ZnPtZr in No. 189 by r2SCAN meta-GGA => bulk modulus 160 GPa
NaKRbSb (110) surface in No. 216, 14.4 Å thick by HISS => calculated band gap 0.9 eV